Calculated properties

When a (110) thin film of YSc2Cu (about 8 Å thick (on the ordered crystal's own axes), with Li for the outermost Sc) is calculated with r2SCAN, the theoretical band gap is 0.00 eV.